Computed values

HSE run on MgAl2Se2S2 (C2), 1 + 1 superlattice finished: theoretical energy gap = 3.90 eV
PBEsol+SOC run on CoPt2NiAl4 (Pmmm, orthorhombic) finished: theoretical energy gap = 0.00 eV
GGA-PBEsol run on Pt3PdCoNiSi3Ge3 (P1, triclinic), superlattice, 2/2 stacking finished: theoretical energy gap = 0.00 eV
BEEF-vdW run on LN-type ZnTiO3 finished: theoretical energy gap = 2.94 eV; vs measured: ZnTiO3 (R-3): band gap = 3.1 eV
rev-vdW-DF2 run on GeSeS (P-4m2, tetragonal), superlattice, 2/2 stacking finished: theoretical energy gap = 0.00 eV
DFT-LDA run on HfTiWAl2Ga (Cm, monoclinic), superlattice, 1/1 stacking finished: theoretical energy gap = 0.00 eV
HSEsol run on Ge2SeTe, sheet, two layers, parallel, Se over a deeper Ge finished: theoretical energy gap = 0.00 eV
GGA-PBEsol run on ScGaGeTe (P21/m, monoclinic), superlattice, 2/2 stacking finished: theoretical energy gap = 0.00 eV
r2SCAN+D4 run on In2BPBi2 (I-4m2) finished: theoretical energy gap = 0.00 eV
r²SCAN run on Ta8MnFeP2 (P4/m, tetragonal), superlattice, 2/2 stacking finished: theoretical energy gap = 0.00 eV
HISS run on Ba2Co3Rh3Pb4 (P6/mmm, hexagonal), superlattice, 2/2 stacking finished: theoretical energy gap = 0.00 eV
HISS run on YGe3 (Cmcm, orthorhombic) finished: theoretical energy gap = 0.00 eV